crystal; space group; case; functional; remark; result
the gas-phase dissociation GeCl(OEt) → GeCl + OEt; -; -; CCSD(T)//ωB97X-D3(BJ); "not checked against measurements; a structure keeps a stray imaginary mode"; bond dissociation energy at 0 K 4.01 eV
dissociation of adsorbed OH into H* and O* on Rh(111) at an O precoverage of 7.9 nm⁻²; -; 1.01 nm² cell; RPBE//rev-vdW-DF2; "the layer rearranges into a higher form than its reference, and a lower one may exist; the search may have missed a lower arrangement of the layer"; "intrinsic activation energy of the surface step, from the adsorbed reactant 1.55 eV; reverse activation barrier from the separately adsorbed products 1.05 eV; TS energy shift, covered minus clean surface, gas-referenced 1.32 eV"
theta-TaN; P6̄m2; migration of the In_{Ta}–Vac_{Ta} pair, path: the lowest for long-range travel within one plane; PBEsol; not checked against measurements; migration barrier E_m 3.78 eV
β-phase Si₃N₄ (0001) surface functionalized with NH₂ at 6.0 groups/nm² and NH at 6.0 groups/nm²; -; "etch step (*N)2(*NH)GeF + HF(g) + H2O(g) → (*N)2GeF2···*NH2 + H2O(g) (HF adding across the Ge-N back bond (to *NH), with H2O as the proton's relay; Ge in place of the reacting Si atom), 1.50 nm² cell"; r2SCAN+rVV10; -; "highest occupied energy level of the slab relative to vacuum after the reaction step and removal of any gaseous product -4.62 eV; vacuum-aligned lowest unoccupied level of the product slab, free of gaseous products -0.75 eV; Δμ per cell along the outward normal (final minus initial surface, any gaseous product removed) -0.10 e Å"